First-principles data

Formula & System & Theory & Remark & Result \\
\hline
α-quartz SiO2(0001) with 9.7 geminal silanols per nm² & etch step (*O)2SiF2 + PF3(g) → (*O)SiF3 + *OPF2 (PF3 breaking the Si-O back bond), 1.44 nm² cell & HSE06-D3(BJ)//r2SCAN+rVV10 & not checked against measurements & E_ads of the reactant (negative if bound) -0.22 eV; reaction energy from separated reactants to product 1.80 eV; relative energy of the product at the best site found (separated reactants as zero) 1.22 eV \\
free-standing slab model of the anatase (I41/amd) TiO2 (100) surface containing 8 cation layers & 2×1 cell, with 4 × (O replaced by 2 F) on each face per 72 Å² cell & r2SCAN+rVV10 & not checked against measurements & average Bader charge per cation in cation layer 1 from each surface, both sides averaged 2.41 e; average Bader charge per cation in cation layer 2 from each surface, both sides averaged 2.37 e; average Bader charge per cation in cation layer 3 from each surface, both sides averaged 2.36 e; average Bader charge per cation in cation layer 4 from each surface, both sides averaged 2.36 e \\
Co:ZrO2 in the antipolar Pbca phase, 9.38 cation% Co, with compensating V_O on 4.69% of O sites & cell and ions relaxed to zero stress, single Zr29Co3O61 SQS cell & r2SCAN+rVV10 & not checked against measurements & energy relative to the polar o-phase (Pca2_1) -17.5 meV per formula unit \\
gas-phase dissociative electron attachment e⁻ + HfCp2(OMe)2 → HfCp2(OMe)⁻ + OCH3 & - & ωB97M-V//ωB97X-D3(BJ) & not checked against measurements & thermochemical reaction threshold ΔE(0 K) 4.36 eV \\
aqueous cleavage of the Si-O bond of Si(CH3)3-OSi(OH)3 (a cluster model of a silylated oxide or low-k film) by water (helped by NH3) & 1 M etchant, +3 explicit H2O, direct reaction, no adduct formed & PBE0-D3(BJ)/SMD//B3LYP-D4 & this method missed its lab check; the change with temperature is unreliable & lg(k/s⁻¹) per bond from Eyring theory at 80 °C and c(etchant) = 1 mol/L -2.5 \\
AbbA BccB-stacked parallel InSe bilayer & compressed along the stacking direction at 0.5 GPa, stacking written bottom first, anions in caps & HSE06 on r2SCAN+rVV10 geometries & not checked against measurements & valence band edge relative to the vacuum level above the top surface (at 0.17 of the distance from Γ to M) -6.116 eV; fraction of the VBM probability density in layer 1 from the bottom 51 %; fraction of the VBM probability density in layer 2 from the bottom 49 %; vacuum-aligned CBM at the Gamma point (top-side vacuum reference) -4.288 eV; layer 1 contribution to the CBM (layers counted from the bottom) 48 %; layer 2 contribution to the CBM (layers counted from the bottom) 52 % \\
gas-phase reaction SiF → Si + F & - & r2SCAN-D4//PBE0-D3(BJ) & - & BDE at 298 K 584.8 kJ/mol \\
zinc-blende SiC (3C, F-43m) with 3.12% Bi substitution on the C sublattice (1.5×10²¹ dopants/cm³) & periodic dopants in charge state q = 0, undoped lattice parameters from r2SCAN, w/o SOC & HSE06 on r2SCAN geometries & not checked against measurements; the valence band edge is ill-defined & shift of the lowest VBM sublevel (doped − undoped) -0.421 eV; spectral weight of the lowest sublevel of the split valence band edge 58 %; energy of the second-lowest VBM-derived level in the doped crystal relative to the undoped VBM 0.658 eV; spectral weight w of the second-lowest-lying state split from the VB edge 38 % \\